Simulation summary

Li3TaO4 (C2/m), -1% biaxial strain in the (001) plane
functional: r2SCAN meta-GGA
energy relative to the unstrained structure: 1.369 meV atom⁻¹
average in-plane stress (tensile positive): -2.418 GPa

Hg1 O8 W2 Zn3 (P1), -2.4% uniaxial strain parallel to [001]
functional: r2SCAN meta-GGA
energy relative to the unstrained structure: 1.483 meV atom⁻¹
uniaxial normal stress (compression negative): -1.431 GPa

mercury selenide (Pnma), ε_biax = -2.25% in the (100) plane, all other strains zero
functional: r2SCAN+D3(BJ)
remark: doubtful
energy relative to the unstrained structure: 7.038 meV atom⁻¹

BaZnO2 (Cmcm), -1.5% biaxial strain in the (001) plane, other dimensions held
functional: PET-OMAD-S (machine-learned potential)
energy relative to the unstrained structure: 5.859 meV atom⁻¹
average in-plane stress (tensile positive): -4.278 GPa

rock-salt MgSe (Fm-3m), -2.25% uniaxial strain along [111], other dimensions held
functional: DFT (PBEsol)
energy relative to the unstrained structure: 4.125 meV atom⁻¹
uniaxial normal stress (compression negative): -2.870 GPa

CeSnO4 (P4/mmm), -1.5% biaxial strain in the (001) plane
functional: r2SCAN meta-GGA
energy relative to the unstrained structure: 8.111 meV atom⁻¹
average in-plane stress (tensile positive): -7.235 GPa

Ga1 In2 N5 Y2 (R-3m), -0.75% isotropic strain within the (10-10) plane
functional: DFT (PBEsol)
energy relative to the unstrained structure: 1.274 meV atom⁻¹
average in-plane stress (tensile positive): -2.233 GPa

Au1 In1 Te2 (P1), +0.8% isotropic strain within the (001) plane
functional: PET-OMAD-S (machine-learned potential)
energy relative to the unstrained structure: 0.684 meV atom⁻¹
average in-plane stress (tensile positive): 0.447 GPa

Sr4Au4As3P (Imm2), -0.5% biaxial strain in the (001) plane
functional: MACE-MPA-0 (machine-learned potential)
energy relative to the unstrained structure: 0.261 meV atom⁻¹
average in-plane stress (tensile positive): -0.316 GPa

Cl1 Hf1 S2 Tl1 (P21/m), +3% uniaxial strain parallel to [010]
functional: PET-OMAD-S (machine-learned potential)
energy relative to the unstrained structure: 5.225 meV atom⁻¹
uniaxial normal stress (compression negative): 2.173 GPa

Ga1 In3 S1 Se3 (Cm), +1.5% uniaxial strain parallel to [001]
functional: r2SCAN+D3(BJ)
energy relative to the unstrained structure: 1.308 meV atom⁻¹
uniaxial normal stress (compression negative): 1.018 GPa

2H-silicon carbide (P63mc), +0.5% uniaxial strain parallel to [11-20]
functional: PET-MAD-S 1.6 (machine-learned potential)
energy relative to the unstrained structure: 0.330 meV atom⁻¹
uniaxial normal stress (compression negative): 2.094 GPa